DFT results

* Al3Ni2 [P-3m1], Ti interstitial (Ti_{i}): PBEsol + defect scattering theory (remark: not checked against measurements) orientationally averaged specific residual resistivity (dilute limit) 22.8 μΩ cm per at.%
* nickel monosilicide (NiSi) [Pnma], O interstitial (O_{i}): LAK + defect scattering theory (remark: not checked against measurements) orientationally averaged specific residual resistivity (dilute limit) 19.6 μΩ cm per at.%
* Ir [Fm-3m], Se on Ir's site: r2SCAN + defect scattering theory dilute-limit defect resistivity per at.% 5.18 μΩ cm per at.%
* ruthenium monoaluminide (RuAl) [Pm-3m], Ru-site In (In_{Ru}): PBEsol + defect scattering theory (remark: not checked against measurements) dilute-limit defect resistivity per at.% 6.01 μΩ cm per at.%
* zirconium trialuminide (Al3Zr) [I4/mmm], off-center substitutional Ni at the Zr site, D023 structure: LAK + defect scattering theory (remark: not checked against measurements) orientationally averaged specific residual resistivity (dilute limit) 47.2 μΩ cm per at.%
* titanium disilicide (TiSi2) [Fddd], Si-site B (B_{Si}), with a the shortest axis and c the longest: LAK + defect scattering theory (remark: not checked against measurements; another form has nearly the same energy) orientationally averaged specific residual resistivity (dilute limit) 1.37 μΩ cm per at.%
* AlCu [C2/m], off-center substitutional Cl at the Cu site, the 2a Cu site, cell with β = 125°: PBEsol + defect scattering theory (remark: not checked against measurements) orientationally averaged specific residual resistivity (dilute limit) 17.5 μΩ cm per at.%
* nickel monoaluminide (NiAl) [Pm-3m], Al-site Sb (Sb_{Al}): r2SCAN + defect scattering theory (remark: not checked against measurements) dilute-limit defect resistivity per at.% 1.87 μΩ cm per at.%